Simulation summary

[r²SCAN] SrCu2Zn in R-3m, No. 166: Sr 4d partial density of states at the Fermi level per eV per Sr atom = 0.54, Cu 3d partial density of states at the Fermi level per eV per Cu atom = 0.078, Zn 3d partial density of states at the Fermi level per eV per Zn atom = 0.009
[r²SCAN] Ca3LaIn4 in P4/mmm, No. 123: Ca 3d partial density of states at the Fermi level per eV per Ca atom = 0.31, La 5d partial density of states at the Fermi level per eV per La atom = 0.80, La 4f partial density of states at the Fermi level per eV per La atom = 0.094, In 5s partial density of states at the Fermi level per eV per In atom = 0.039, In 5p partial density of states at the Fermi level per eV per In atom = 0.42
[r²SCAN] LaScNi2As2 in P-3m1, No. 164: La 5d partial density of states at the Fermi level per eV per La atom = 0.57, La 4f partial density of states at the Fermi level per eV per La atom = 0.035, Sc 3d partial density of states at the Fermi level per eV per Sc atom = 0.33, Ni 3d partial density of states at the Fermi level per eV per Ni atom = 0.20, As 4s partial density of states at the Fermi level per eV per As atom = 0.002, As 4p partial density of states at the Fermi level per eV per As atom = 0.083
[r²SCAN] HfZr5N4 in C2/m, No. 12: Hf 5d partial density of states at the Fermi level per eV per Hf atom = 0.26, Zr 4d partial density of states at the Fermi level per eV per Zr atom = 0.77, N 2p partial density of states at the Fermi level per eV per N atom = 0.10
[r²SCAN] SrAl5 in P6/mmm, No. 191: Sr 4d partial density of states at the Fermi level per eV per Sr atom = 0.35, Al 3p partial density of states at the Fermi level per eV per Al atom = 0.28
[r²SCAN] Y2Rh5As2 in P4/mmm, No. 123: Y 4d partial density of states at the Fermi level per eV per Y atom = 0.21, Rh 4d partial density of states at the Fermi level per eV per Rh atom = 0.56, As 4s partial density of states at the Fermi level per eV per As atom = 0.019, As 4p partial density of states at the Fermi level per eV per As atom = 0.14
[r²SCAN] La2Fe14C in P4_2/mnm, No. 136: La 5d partial density of states at the Fermi level per eV per La atom = 0.51, La 4f partial density of states at the Fermi level per eV per La atom = 0.066, Fe 3d partial density of states at the Fermi level per eV per Fe atom = 0.41, C 2p partial density of states at the Fermi level per eV per C atom = 0.37
[r²SCAN] CaNiAs2 in Cmcm, No. 63: Ca 3d partial density of states at the Fermi level per eV per Ca atom = 0.15, Ni 3d partial density of states at the Fermi level per eV per Ni atom = 0.51, As 4s partial density of states at the Fermi level per eV per As atom = 0.036, As 4p partial density of states at the Fermi level per eV per As atom = 0.31